| formula | symmetry | case | method | electron affinity (EA) [eV] | lab value |
|---|---|---|---|---|---|
| ScAlN₂ | R3̄m, no. 166 | (101̄0) surface plane, 3.5 Å film | RPBE | 2.50 | - |
| zinc-blende aluminium arsenide | F4̄3m, no. 216 | (110) surface plane, 10.0 Å film | DFT (LDA) | 4.80 | AlAs (F-43m): electron affinity = 3.5 eV (approximate value) |
| rutile-type ZrO2 | P42/mnm | (100) surface, 9.7 Å film | DFT-PBEsol | 3.63 | ZrO2 (phase not stated): electron affinity = 2.5 eV |
| zinc-blende gallium mononitride | F4̄3m, no. 216 | (110) surface plane, 6.4 Å film | DFT (LDA) | 4.48 | GaN (P63mc): electron affinity = 4.11 eV |